DFT results

| Formula | Space group | Case | Functional | Remark | Result |
|---|---|---|---|---|---|
| Tl3AsS3 | R3m | under biaxial strain of -1.6% in the (0001) plane | SevenNet-0 (machine-learned potential) | doubtful: it relaxed to a cell whose proportions differ from the given one's by over 8% | E(ε) − E(0) 0.173 meV atom⁻¹; average in-plane stress (σxx + σyy)/2 (tensile > 0) -0.049 GPa |
| ZrSnS2Se2 | P3m1 | -1.2% biaxial strain in the (0001) plane | PET-MAD-S 1.6+D3(BJ) (machine-learned potential) | - | E(ε) − E(0) 3.083 meV atom⁻¹; average in-plane stress (σxx + σyy)/2 (tensile > 0) -1.760 GPa |
| LaAuCuGa2 | P4/nmm | under biaxial strain of -0.5% in the (001) plane | PBEsol | doubtful | E(ε) − E(0) 0.412 meV atom⁻¹ |
| KRb5Ag2Br4 | C2/m | under uniaxial strain of -2.25% in the [100] direction | r2SCAN | - | E(ε) − E(0) 0.729 meV atom⁻¹; axial stress under uniaxial loading (tensile positive) -0.237 GPa |
| ordered Mg0.2Zn0.8O | Immm | under biaxial strain of +1% in the (001) plane | PBEsol | - | E(ε) − E(0) 1.739 meV atom⁻¹; average in-plane stress (σxx + σyy)/2 (tensile > 0) 3.087 GPa |
| Ni2AgCu5 | Pmm2 | under uniaxial strain of -3% in the [100] direction | PET-OMat-S (machine-learned potential) | - | E(ε) − E(0) 4.672 meV atom⁻¹; axial stress under uniaxial loading (tensile positive) -4.394 GPa |
| WIrO4 | Cmmm | under biaxial strain of +1% in the (100) plane, other dimensions fixed | PET-OMAD-S (machine-learned potential) | - | E(ε) − E(0) 4.306 meV atom⁻¹; average in-plane stress (σxx + σyy)/2 (tensile > 0) 6.076 GPa |
| In3Ga3PAs5 | R3 | under uniaxial strain of +1% in the [0001] direction | vdW-DF2 | - | E(ε) − E(0) 0.744 meV atom⁻¹; axial stress under uniaxial loading (tensile positive) 0.872 GPa |
| MgPbSSe | R3m | under uniaxial strain of -2.4% in the [0001] direction | PET-OMat-S (machine-learned potential) | - | E(ε) − E(0) 3.070 meV atom⁻¹; axial stress under uniaxial loading (tensile positive) -1.677 GPa |
| cubic TiS2 | Fd-3m | -2.4% uniaxial strain along [001] | r2SCAN-L | - | E(ε) − E(0) 2.365 meV atom⁻¹; axial stress under uniaxial loading (tensile positive) -1.426 GPa |
| SrHg2Ga2 | P4/nmm | -1% biaxial strain in the (110) plane | PBEsol | - | E(ε) − E(0) 1.796 meV atom⁻¹; average in-plane stress (σxx + σyy)/2 (tensile > 0) -1.039 GPa |
| Ba2YZrO6 | C2/m | under biaxial strain of +2.25% in the (010) plane, other dimensions fixed | MACE-MPA-0 (machine-learned potential) | - | E(ε) − E(0) 12.43 meV atom⁻¹; average in-plane stress (σxx + σyy)/2 (tensile > 0) 5.139 GPa |
| β-Si3N4 | - | under uniaxial strain of -0.8% in the [0001] direction | PET-OMat-S (machine-learned potential) | - | E(ε) − E(0) 0.987 meV atom⁻¹; axial stress under uniaxial loading (tensile positive) -3.788 GPa |
| A15 Cr3Si | - | under biaxial strain of +3% in the (001) plane | MACE-MPA-0 (machine-learned potential) | - | E(ε) − E(0) 29.45 meV atom⁻¹; average in-plane stress (σxx + σyy)/2 (tensile > 0) 13.10 GPa |
| SrGa2 | P6/mmm | +1.5% uniaxial strain along [1-100] | MACE-MPA-0 (machine-learned potential) | - | E(ε) − E(0) 1.622 meV atom⁻¹; axial stress under uniaxial loading (tensile positive) 1.311 GPa |
| W2VSnS8 | Imm2 | under biaxial strain of -1.5% in the (010) plane | HSE06+D3(BJ) | - | E(ε) − E(0) 5.884 meV atom⁻¹; average in-plane stress (σxx + σyy)/2 (tensile > 0) -3.655 GPa |
| Zn2SiO4 phase II | - | under uniaxial strain of -1% in the [001] direction | PBEsol | - | E(ε) − E(0) 0.308 meV atom⁻¹; axial stress under uniaxial loading (tensile positive) -0.796 GPa |
| GaSc2N3 | Cmcm | under biaxial strain of +3% in the (100) plane, other dimensions fixed | PET-OMAD-S+D3(BJ) (machine-learned potential) | - | E(ε) − E(0) 25.46 meV atom⁻¹; average in-plane stress (σxx + σyy)/2 (tensile > 0) 10.45 GPa |
| SnSi2O6 | C222 | under biaxial strain of +2.4% in the (001) plane | PBEsol | - | E(ε) − E(0) 4.938 meV atom⁻¹; average in-plane stress (σxx + σyy)/2 (tensile > 0) 2.141 GPa |
| Mo2S2SeTe | - | sheet, +2.4% biaxial strain in its plane | PET-OMAD-S (machine-learned potential) | - | E(ε) − E(0) 13.82 meV atom⁻¹; mean in-plane 2D stress (positive = tensile) 2.911 N/m |
| chalcopyrite CuAlTe2 | - | under biaxial strain of +3% in the (001) plane | PET-OMAD-S (machine-learned potential) | - | E(ε) − E(0) 9.052 meV atom⁻¹; average in-plane stress (σxx + σyy)/2 (tensile > 0) 1.788 GPa |
| SnHg3S4 | P-43m | +1% biaxial strain in the (001) plane | PBEsol | - | E(ε) − E(0) 0.538 meV atom⁻¹; average in-plane stress (σxx + σyy)/2 (tensile > 0) 0.319 GPa |
| Ni3Au4 | I4/mmm | uniaxial [100] strain of +2.4%, laterally clamped | PET-OMat-S (machine-learned potential) | - | E(ε) − E(0) 4.217 meV atom⁻¹; axial stress under uniaxial loading (tensile positive) 3.634 GPa |
| WTiO4 | I4_1md | under biaxial strain of +2.4% in the (001) plane | PET-MAD-S 1.6 (machine-learned potential) | - | E(ε) − E(0) 10.91 meV atom⁻¹; average in-plane stress (σxx + σyy)/2 (tensile > 0) 10.12 GPa |